{"formula": "elpasolite Cs2NaScF6", "sg": "Fm-3m", "xc": "DFT (LDA)", "formation energy [eV atom⁻¹]": -3.56}